First-principles data

With the learned potential PET-MAD, at its own relaxed structure and not DFT's, we obtain for In5 S4 Sc1 [I4̄] a V_0 (MLIP-relaxed structure) of 27.51 Å³ per atom, a MLIP formation energy (MLIP-relaxed structures) of -0.700 eV per atom and a formation energy with respect to competing phases, with relaxations and energies from the same ML interatomic potential of 201 meV atom⁻¹.